DFT results

compound; space group; system; method; remark; result
Ca3MgAg2; P4/mmm; neutral Ca vacancy (8-fold site), 24-atom cell; r2SCAN+SOC; -; mean density of states in a window of roughly ±0.4 eV centred on E_F 0.668 states/eV per atom
AlInAg2Sc4; R-3m; -; DFT-LDA; -; mean density of states in a window of roughly ±0.4 eV centred on E_F 0.884 states/eV per atom
TiPtTe4; P-3m1; -; HSE06+D3(BJ); -; mean density of states in a window of roughly ±0.4 eV centred on E_F 0.315 states/eV per atom
Ga3Se4; P-43m; -; WC; -; mean density of states in a window of roughly ±0.4 eV centred on E_F 0.360 states/eV per atom
PdTe5; P2/m; In substituting for Pd, 1 in 4; HSE06 hybrid DFT; -; mean density of states in a window of roughly ±0.4 eV centred on E_F 0.332 states/eV per atom
Rh4FeMg2Ge; P4/mmm; neutral V_Ge, periodic cell with 32 atoms; DFT (PBEsol); -; "mean density of states in a window of roughly ±0.4 eV centred on E_F 0.504 states/eV per atom; DOS spin polarization near E_F 15.67 %; total spin magnetic moment of the cell 16.92 Bohr magnetons; maximum atom-resolved spin moment 3.243 Bohr magnetons"
Sc3Pt2Al; C2/m; Cd substituting for Al, 1 in 6; HSE06 hybrid DFT; -; mean density of states in a window of roughly ±0.4 eV centred on E_F 0.482 states/eV per atom
RuPdSi4; R-3m; Al substituting for Si (4-fold site), 6.25% Al; r2SCAN+rVV10; -; mean density of states in a window of roughly ±0.4 eV centred on E_F 0.385 states/eV per atom
TaMo3Se8; Imm2; Bi substituting for Mo (site 2 of 2), 1 in 6; MS-PBEl; -; mean density of states in a window of roughly ±0.4 eV centred on E_F 0.481 states/eV per atom
CoFeB2; Amm2; -; r2SCAN meta-GGA; doubtful; "mean density of states in a window of roughly ±0.4 eV centred on E_F 0.424 states/eV per atom; DOS spin polarization near E_F 10.12 %; maximum atom-resolved spin moment 1.329 Bohr magnetons; formation energy referenced to the Cmcm phases of FeB and CoB 34.39 meV per atom"
BiNbTi6; Amm2; -; vdW-DF2; -; mean density of states in a window of roughly ±0.4 eV centred on E_F 1.359 states/eV per atom
Al2AsSb; Cm; Se_Sb (site 1 of 3), 1 out of 8; TM; -; mean density of states in a window of roughly ±0.4 eV centred on E_F 0.281 states/eV per atom
Zr2Hf3CN4; I4/mmm; Bi_Zr, 1 out of 10; r2SCAN meta-GGA; doubtful; mean density of states in a window of roughly ±0.4 eV centred on E_F 0.255 states/eV per atom
IrCs2ClBr5; I4mm; Sb_Ir, 1 out of 4; DFT (PBEsol); -; "mean density of states in a window of roughly ±0.4 eV centred on E_F 0.597 states/eV per atom; DOS spin polarization near E_F -19.94 %; total spin magnetic moment of the cell 2.153 Bohr magnetons; maximum atom-resolved spin moment 0.420 Bohr magnetons"
Pt4Zn2CdAl; Amm2; -; DFT-LDA; doubtful; mean density of states in a window of roughly ±0.4 eV centred on E_F 0.240 states/eV per atom
In3Zn2La2; P21/m; -; HSE06 hybrid DFT; doubtful: the average over energy may be far from the value at the Fermi level itself, and can even change the other way; mean density of states in a window of roughly ±0.4 eV centred on E_F 0.327 states/eV per atom